Simulation summary

* Ti5Te4 (space group I4/m), (001) surface, 5.6 Å film: DFT-PBE vacuum work function 3.87 eV
* PtIr (space group No. 123): PW91 c-axis resistivity–mean free path product 3.659 10⁻¹⁶ Ω m²
* Ga3Al2Sb5 (space group I-4m2), (100) surface, 6.6 Å film: PBE+D3(BJ) VBM depth below vacuum 4.59 eV
* C15 Mo2Zr: DFT-PBEsol DOS within ~0.4 eV of EF 0.631 states/eV per atom